At the WC level, L12 Fe$_{3}$Pt ((001)-plane biaxial strain: -2.4%) shows an average DOS within approximately ±0.2 eV of the Fermi level of 1.069 states/eV per atom, a mean carrier speed at the Fermi energy of 3.219 10⁵ m/s, a spin polarisation near the Fermi level of -51.66 % and a largest local magnetic moment (spin contribution) of 2.686 μB. Measurements on unstrained Fe3Pt (Cu3Au type, Pm-3m) find an ordered moment of 2.7 μB (for Fe, 4.2 K, atomically ordered).

According to PBE+U, Mn$_{2}$Tl$_{3}$V$_{3}$O$_{14}$ (No. 157) has a formation energy of -1.78 eV/atom.

At the PBE+D3(BJ) level, In$_{4}$C$_{2}$TeSe (No. 160) shows a formation energy of 0.44 eV/atom.

According to PET-OMat-S (machine-learned potential), ScP (Fm-3m) has an incompressibility of 91 GPa.

At the PBEsol level, K$_{2}$BiSbTe$_{4}$ (No. 12) shows a volumetric mass density of 5.402 g/cm3, an average nearest-neighbor distance of 3.185 Å, a lattice parameter along the a axis of 16.57 Å, a cell parameter along the b axis of 4.469 Å, a lattice parameter c of 7.725 Å and a conventional unit-cell parameter β of 98.86 degrees.

At the r2SCAN level, HgBe$_{3}$S$_{4}$ (No. 6) (pressurized to 4.5 GPa) shows a conduction-band effective mass of 0.44 m_e.

According to HSE06@PBE, In$_{7}$Te$_{10}$ (No. 155) ((11$\bar{2}$0)-plane biaxial strain: -2.4%) has a computed minimum direct band gap of 1.626 eV.

At the PBEsol level, MgAg$_{6}$ (No. 139) (-1% axial strain in the [100] direction) shows an atomic volume of 16.9 Å^3/atom.

According to PET-OMat-S+D3(BJ) (machine-learned potential), In$_{2}$GaSb$_{3}$ (No. 156) has a formation energy of -0.03 eV/atom.

According to r2SCAN, Ti$_{2}$PtPdSi$_{4}$ (No. 6) (pressurized to 10 GPa) has an atomic volume of 13.9 Å^3/atom.

According to PBE+SOC, AuIn2 (P-3m1) has an average DOS within approximately ±0.2 eV of the Fermi level of 0.351 states/eV per atom and a mean carrier speed at the Fermi energy of 11.03 10⁵ m/s.

At the MACE-MPA-0 (machine-learned potential) level, YGa$_{2}$InN$_{4}$ (No. 119) shows a min. optical phonon freq. at Γ (imag. as negative) of -257.2 cm⁻¹.

At the PBE+D3(BJ) level, Ga2TeSe (P-3m1) (remark: without LO-TO splitting) shows a maximum zone-center phonon frequency (no LO-TO splitting) of 294 cm⁻¹.

According to PBEsol, SrGa$_{2}$ (No. 191) (-4.5% strain along [1$\bar{1}$00], no Poisson relaxation) has an average DOS within approximately ±0.2 eV of the Fermi level of 0.420 states/eV per atom, a mean carrier speed at the Fermi energy of 5.833 10⁵ m/s and a tension-positive uniaxial stress of -6.300 GPa.

At the SCAN level, HfNb$_{5}$C$_{3}$N$_{3}$ (No. 8) shows an average DOS within approximately ±0.4 eV of the Fermi level of 0.335 states/eV per atom.

At the PBE level, TaRuCoAl (P4mm) shows a lattice parameter along the a axis of 3.104 Å, a lattice parameter c of 5.841 Å, a volumetric mass density of 10.86 g/cm3 and an average nearest-neighbor distance of 2.615 Å.